The reaction O-AlMe2* + H2O → O-AlMe(OH)* + CH4 (co-reactant's ligand exchange; following O-H* + AlMe3 → O-AlMe2* + CH4; the grafted Al is bonded to one O and one OH of the surface) on hydroxylated monoclinic HfO₂(1̄11), with 2.3 terminal OH and 2.3 bridging OH per nm² (slab area 1.31 nm² per cell) was studied in RPBE//r2SCAN+rVV10 (remark: not checked against measurements), where its reactant Ead (negative for exothermic adsorption) equals -0.70 eV, its reaction energy from separated reactants to separated products equals -2.18 eV, its reaction energy from isolated reactants to adsorbed products (before desorption) equals -1.99 eV and its desorption energy E_des of the gaseous product equals -0.19 eV.